NiMn2Ti3(PO4)6 (R3, #146), at a temperature of 300 K / r2SCAN+U / phonon frequency at which cumulative κ_lat reaches 50% of the total 55 cm-1 / phonon frequency at which cumulative κ_lat reaches 90% of the total 166 cm-1
Ca2ZnAsP (Cmc21, #36), at a temperature of 600 K / r²SCAN / phonon frequency at which cumulative κ_lat reaches 50% of the total 57 cm-1 / phonon frequency at which cumulative κ_lat reaches 90% of the total 161 cm-1
Tl2ZrS3 (P21/m, #11), at a temperature of 300 K / r2SCAN+rVV10 / phonon frequency at which cumulative κ_lat reaches 50% of the total 31 cm-1 / phonon frequency at which cumulative κ_lat reaches 90% of the total 180 cm-1
NiCN2 (P63/mmc, #194), at a temperature of 600 K / r²SCAN / phonon frequency at which cumulative κ_lat reaches 50% of the total 106 cm-1 / phonon frequency at which cumulative κ_lat reaches 90% of the total 213 cm-1